subsurface H migration toward the (101̄1) surface of Ru, 1.5 H/nm², most stable site at 2.15–4.3 Å depth → most stable site at depth ≤ 2.15 Å by RPBE on rescaled rev-vdW-DF2 geometries (remark: the same calculation in rev-vdW-DF2 missed its lab check) => effective barrier for the overall process, ZPE not included 0.49 eV
a 4-atom In cluster on TiN(111), with a full layer of NH in the places of the next N, lowest form found, unreacted with the surface by DFT (PBEsol) (remark: the same calculation in r2SCAN+rVV10 missed its lab check; an idealized termination) => energy gain per atom on clustering of isolated adatoms (positive if clustering is favorable) -0.21 eV, detachment energy of one atom to an isolated adatom -0.26 eV, per-atom atomisation energy of the adsorbed cluster into gas-phase atoms, leaving the clean slab 1.89 eV, dissociation energy into adsorbed 2-atom and 2-atom clusters -0.40 eV
Si, substitutional aluminum dopant adjacent to a substitutional gallium dopant (Al_Si–Ga_Si), μ_tot(q = -1) = 1 μB, μ_tot(q = -2) = 0 μB by HISS (remark: the pair isn't bound at some charges; such values missed their lab check) => structural relaxation energy of the q = -1 state from the atomic positions of the q = -2 state 0.23 eV, S (q = -1, from the q = -2 geometry) 9.1, 1D effective phonon energy ħΩ, charge -1, -1/-2 CCD 25 meV, structural relaxation energy of the q = -2 state from the atomic positions of the q = -1 state 0.25 eV, S (q = -2, from the q = -1 geometry) 8.3, 1D effective phonon energy ħΩ, charge -2, -1/-2 CCD 30 meV
P_1 on Ag(100) by transition-state theory on r²SCAN+rVV10 (remark: this method missed its lab check on barriers) => k_hop per path along the easiest direction (T = 25 °C) 1.1e-05 s⁻¹, k_hop per path along the easiest direction (T = 100 °C) 0.038 s⁻¹, k_hop per path along the easiest direction (T = 250 °C) 420 s⁻¹, k_hop per path along the easiest direction (T = 400 °C) 73000 s⁻¹